Calculated properties

Compound; Theory; Remark; 200 °C forward rate constant, log10(k/s⁻¹); 300 °C forward rate constant, log10(k/s⁻¹); 400 °C forward rate constant, log10(k/s⁻¹); 300 °C reverse rate constant per site at unit coverages, log10(k/s⁻¹); log10 of the probability of reaction per surface impingement from the gas at 300 °C
AlF3* → AlF2* + F* on Al/Ir-terminated IrAl(110); harmonic transition-state theory on optB88-vdW//rev-vdW-DF2; the same calculation in rev-vdW-DF2 missed its lab check on barriers; 5.1; 6.5; 7.5; 11.6; 0.0